r²SCAN+rVV10 with HSE06 band edges gives N on the Te site in Cd3 Te4 Zn1 [I-42m] a transition level above valence band (0/-1) of 0.06 eV and a transition level below conduction band (0/-1) of 1.65 eV.

r2SCAN gives a dilute In solute in Co1 Fe2 Se4 [C2/m] (remark: it replaces Fe; with a chemical potential of -0.56 eV for the replaced atom) a heat of solution from its element of -0.33 eV.

r²SCAN with HSE06 band edges gives N on O's site in ZnSe2O5 [Pbcn] (site 4c at 0 0.43 0.25) an emission width at 300 K (electron capture at charge 0) of 0.52 eV.

HSE06 predicts that a complex of Li on the Zn site and Si on the Ga site in indium gallium zinc oxide [P2/m] (alloy in an ordered configuration) (remark: shallow levels aren't counted) has a highest stable charge of 1 e and a lowest stable charge of 0 e.

HSE06 predicts that Ca1 F4 Pd1(100) [I4/mcm] (terminated by 2 F over CaPd, from the bulk band edges) has an electron affinity of 4.7 eV.

r²SCAN+U gives the (01-12) surface of MgNiO3 [R-3] (ending in O over O and Mg) a surface energy of 1.4 J/m².

r2SCAN gives a neutral vacant O site in rhombohedral LaCuO3 (O-rich regime) a unrelaxed formation energy of 2.29 eV and a change of net moment of 0.0 μB.

r²SCAN+rVV10 with HSE06 band edges predicts that F on the O site in benzenesulfonamide [Pc] (2a position, fractional coordinates 0.65, 0.28, 0.61, equilibrated with the crystal's decomposition phases) has a formation energy with Fermi level in mid gap of 1.89 eV.

r2SCAN gives O6 Sr2 Te1 Zn1(110) [C2/m] (terminated by half a plane of Zn over O) an outer atoms move out from slab middle (Zn) of -0.68 Å.

PBE0 gives Mg on Hf's site next to N on O's site in monoclinic HfO2 [P21/c] (remark: Mg_Hf–N_O(+3) has rearranged away from the named sites) a transition level above valence band (+3/+2) of 1.51 eV.

HSE06 predicts that a Ba-on-Li antisite in Ba2 Li1 N4 Re1 [P21/m] has a transition level above valence band (+1/0) of 2.77 eV and a transition level below conduction band (+1/0) of 0.05 eV.

r²SCAN+U predicts that a random alloy of GdTi0.5Sc0.5O3 [Pnma] has a volume of 12 Å³ per atom.

r²SCAN with HSE06 band edges gives F on the Se site in Se4 Te1 Zn5 [I-4m2] (4f site at (0, 0.5, 0.05), at the chemical potential limit giving the lowest defect formation energy) a formation energy with Fermi level at valence band top (charge +1) of 0.17 eV and a formation energy with Fermi level at valence band top (charge -1) of 3.38 eV.

r²SCAN+rVV10 with HSE06 band edges gives As on Se's site in CuP2Se [Pbca] a unpaired electrons (charge 0) of 1 and a unpaired electrons (charge -1) of 0.00.

r2SCAN gives praseodymium oxytelluride(103) [I4/mmm] (terminated by O over Pr2Te) a surface energy of 0.8 J/m².

r2SCAN gives a random alloy of CuAl0.643B0.357Se2 [I-42d] a mixing energy of 23.8 meV/atom, an interaction parameter of 0.415 eV per shared site, a density of 5.08 g/cm³ and a volume above Vegard's law of 0.0 %.

r²SCAN with HSE06 band edges predicts that a vacant Cl site in B1 Cl2 K1 O3 Zn2 [R32] (in the growth limit that most favours this defect) has a formation energy with Fermi level in mid gap of 0.60 eV.

r²SCAN with HSE06 band edges gives Al on the Si site in La2 O9 Si1 Ti2 [C2/m] a zero phonon line (electron capture at charge 0) of 3.31 eV, a relaxation energy (electron capture at charge 0) of 1.40 eV, a mean phonon energy (electron capture at charge 0) of 60 meV, a lower bound on the Huang Rhys factor (electron capture at charge 0) of 23.5, a classical barrier to nonradiative capture (electron capture at charge 0) of 0.65 eV and an emission peak if radiative (electron capture at charge 0) of 1.91 eV.

r2SCAN predicts that Pd1 Sb1 Se1(110) [P213] (terminated by Se over Pd2SbSe) has an outer atoms move out from slab middle (Se) of -0.30 Å.

r2SCAN gives V migration by the interstitial mechanism in ZrO2 [P21/c] (monoclinic, charge +2, unpaired electrons: 3) a migration barrier (along [1 0 1]) of 2.31 eV and a upper bound on the migration barrier (in all three dimensions) of 2.68 eV.

HSE06 predicts that Li on Mg's site in MgGa2SnAs4 [I-42m] has a transition level above valence band (0/-1) of 0.03 eV and a transition level below conduction band (0/-1) of 1.14 eV.

r2SCAN predicts that Al13 Cr4 Si4(100) [F-43m] (terminated by 5 Al over Al) has a work function of 4.2 eV.

r²SCAN with HSE06 band edges gives N vacancy in Zn2GaPN4 [I-4] (remark: further charges may be stable) a unpaired electrons (charge +3) of 0.00, a unpaired electrons (charge +1) of 0.00, a unpaired electrons (charge 0) of 1 and a unpaired electrons (charge -1) of 0.00.

r2SCAN gives C1 La1 O1(11-1) [C2/m] (terminated by O over C) a surface energy of 0.6 J/m².

r²SCAN with HSE06 band edges gives a H interstitial defect in scandium(III) fluoride [Pm-3m] (in the growth limit that most favours this defect) a formation energy with Fermi level at valence band top (charge +1) of -3.25 eV, a formation energy with Fermi level at valence band top (charge 0) of 3.05 eV and a formation energy with Fermi level at valence band top (charge -1) of 8.93 eV.

HSE06 predicts that sodium hydride(210) [Fm-3m] (terminated by half a plane of NaH over NaH, from the bulk band edges) has an electron affinity of 0.2 eV.

r2SCAN gives chalcopyrite zinc germanium dinitride(101) (terminated by half a plane of N over Zn, from the bulk band edges) an electron affinity of 4.2 eV.

HSE06 predicts that the (110) surface of PbF2 [Fm-3m] (ending in PbF2 over PbF2, from the bulk band edges) has an electron affinity of 1.3 eV.

HSE06 predicts that Ca on Ga's site next to a vacancy of Ga in wurtzite GaN [P63mc] (remark: the host may rearrange around Ca_Ga–v_Ga(0); Ca_Ga–v_Ga can rearrange into a lower defect) has a binding energy (positive if they attract) (Fermi level at mid-gap) of 0.79 eV and a binding energy (positive if they attract) (between neutral defects) of 2.08 eV.

r2SCAN predicts that a random alloy of Nb0.5Hf0.5B2 [P6/mmm] has a volume of 10 Å³ per atom.

r²SCAN+rVV10 gives Te9 V2(11-1) [C2/c] (terminated by Te over Te and Te) an outer atoms move out from slab middle (Te) of 0.02 Å.

r2SCAN predicts that scheelite-type CaZnF4(112) (terminated by F over 2 F) has an outer atoms move out from slab middle (F) of 0.05 Å.